First-principles data

Task: estimate the PET-OMat-S (machine-learned potential) result for BiLi3Se4 (I-42m, no. 121).
Answer: stiffness matrix element C44 10.78 GPa, Voigt-Reuss-Hill Poisson ratio ν_VRH 0.342, polycrystalline longitudinal sound velocity 2.879 km/s, aggregate shear-wave velocity V_S 1.412 km/s and θ_D^el 158.1 K